Zn7HgSe7Te [No. 156] by AM05 -> calculated smallest direct gap 0.308 eV
RbCo2O3 [No. 166] by PBE+U -> net magnetic moment μ 0.33 Bohr magnetons per atom
Cu3Au-type PtCu3 by DFT (PBEsol) -> V/N 12.3 Å^3/atom
MgCo4In3 [No. 123] by MACE-MPA-0 (machine-learned potential) -> c44 87.49 GPa, polycrystalline Poisson's ratio ν (Hill average) 0.286, polycrystalline longitudinal sound velocity 4.759 km/s, S-wave velocity of the polycrystalline material 2.607 km/s, Debye temperature from elastic wave velocities 351.4 K
ReCo3 [No. 194], cell parameters taken from ReIr3 by MS1 (remark: doubtful) -> near-Fermi-level density of states (DOS, window half-width ≈ 0.2 eV) 0.754 states/eV per atom
C14H4Te12 [No. 2] by r2SCAN+D3(BJ) -> crystal density 4.518 g/cc, mean distance to the closest neighbouring atom 1.576 Å, unit cell dimension a 6.881 Å, cell parameter along the b axis 6.909 Å, c 14.03 Å, mean Te-site bond distance (CN = 2) 2.107 Å
Au2NiSn [R3m] by PBEsol+DMFT -> calculated VBM–CBM gap 0.00 eV
GeSiC [No. 46], at 4.5 GPa by DFT (PBEsol) -> V/N 12.9 Å^3/atom
Mn2RuPd6 [No. 69] by N12 (remark: doubtful) -> near-Fermi-level density of states (DOS, window half-width ≈ 0.2 eV) 1.085 states/eV per atom, spin polarisation in the vicinity of the Fermi level 37.45 %, maximum local spin moment 3.362 Bohr magnetons
C2H8N2 [No. 14], at 3 GPa by r2SCAN+D4 (remark: doubtful) -> hole effective mass (harmonic mean over directions) 1.053 mₑ
Cd2Fe3Ge [No. 166] by PET-OMat-S (machine-learned potential) -> lowest optical-branch frequency at the BZ center (negative for an imaginary mode) 100.2 cm-1
MgVO3 [No. 148], spins antiparallel between neighbouring (10-10) planes by PBEsol+SOC -> maximum local spin moment 0.797 Bohr magnetons, maximum on-site orbital magnetic moment (absolute value) 0.023 Bohr magnetons
BeCd5Te6 [No. 156], (11-20)-plane biaxial strain: +1.2% by PET-MAD-S 1.6 (machine-learned potential) -> V/N 33.5 Å^3/atom
Mg2CuAlTe4 [No. 121] by DFT (r2SCAN) -> hole effective mass (harmonic mean over directions) 0.561 mₑ, modulus of rigidity (Hill average) 18.15 GPa, Young's modulus E in the Hill approximation 48.00 GPa, c11 59.35 GPa, c12 36.99 GPa
Sr2LuSbO6 [No. 12] by MACE-MPA-0 (machine-learned potential) -> V/N 14.0 Å^3/atom
CrCu4 [No. 87] by PBEsol+SOC -> net magnetic moment μ 0.66 Bohr magnetons per atom